## amorphous InGaZnO4 (cooled at 270 K/ps), O atom (neighbours Ga at 1.80 Å (which has 4 O), Ga at 1.88 Å (5 O), In at 2.05 Å (6 O)), defect-free, quenched sample 4, 1 eV broadening, energy scale calibrated to ZnO's measured peak
r²SCAN with half a core hole results
remark: such values missed their lab check; a learned potential made the glass
onset of the O K-edge absorption (where the cross-section reaches 0.25 Mb): 533.02 eV
centroid of the O K-edge absorption (over 528 to 548 eV): 539.39 eV
peak energy of the O K-edge absorption (1st of 3 peaks): 536.5 eV
peak energy of the O K-edge absorption (2nd of 3 peaks): 540.2 eV
peak energy of the O K-edge absorption (3rd of 3 peaks): 546.6 eV